Compound  Case  Method  Remark  Result
adsorbed magnesium cluster of 5 atoms on clean ZrN(100)  lowest form found, unreacted with the surface  r2SCAN+rVV10  this method missed its lab check; a larger cell may hold a lower, longer shape; the program warned about an electronic state  energy to remove one atom from the cluster as an isolated adatom 0.52 eV
3-atom Re cluster on the hydroxylated α-Al2O3(0001) surface (bridging OH density 15.3 nm⁻²)  lowest form found, unreacted with the surface  r2SCAN+rVV10  this method missed its lab check; may include a change of the surface itself  energy to remove one atom from the cluster as an isolated adatom 3.89 eV
5-atom Pd nucleus on a Rh(111) substrate  lowest form found, unreacted with the surface  r2SCAN+rVV10  this method missed its lab check; a larger cell may hold a lower, longer shape; the program warned about an electronic state; the slab's magnetism may be an artefact  energy to remove one atom from the cluster as an isolated adatom 0.65 eV
Mg_5 cluster on α-cristobalite SiO2(101) (2.4 OSiMe3/nm², 2.4 OH/nm²)  lowest form found, unreacted with the surface  rev-vdW-DF2  the same calculation in r2SCAN+rVV10 missed its lab check; an atom lies within the surface; may include a change of the surface itself; includes the cost of raising sunken adatoms to the surface; includes a change of depth between the clusters; rests on an intact structure that is metastable against reacting with the surface  energy to remove one atom from the cluster as an isolated adatom 0.35 eV
adsorbed Fe4 cluster on otherwise adsorbate-free wurtzite ZnO(10-10)  lowest form found, unreacted with the surface  r2SCAN+rVV10  this method missed its lab check; rests on an intact structure that is metastable against reacting with the surface; the flat form isn't level  energy to remove one atom from the cluster as an isolated adatom 1.14 eV; splitting energy into 2-atom + 2-atom adsorbed clusters 1.29 eV
adsorbed magnesium cluster of 6 atoms on clean RuO2(110)  lowest form found, unreacted with the surface  GGA-PBEsol  the same calculation in r2SCAN+rVV10 missed its lab check; a larger cell may hold a lower, longer shape; rests on an intact structure that is metastable against reacting with the surface; the program warned about an electronic state; the slab's magnetism may be an artefact  energy to remove one atom from the cluster as an isolated adatom -0.32 eV
adsorbed magnesium cluster of 4 atoms on clean InP(110)  lowest form found, unreacted with the surface  r2SCAN+rVV10  this method missed its lab check; may include a change of the surface itself; the intact adatom is only metastable; a much lower form may have been missed; rests on an intact structure that is metastable against reacting with the surface; the flat form isn't level  energy to remove one atom from the cluster as an isolated adatom -0.73 eV
monolayer MoTe2 with an adsorbed Ti_5 cluster  lowest form found, unreacted with the surface  r2SCAN+rVV10  this method missed its lab check; rests on an intact structure that is metastable against reacting with the surface; the program warned about an electronic state  energy to remove one atom from the cluster as an isolated adatom 1.92 eV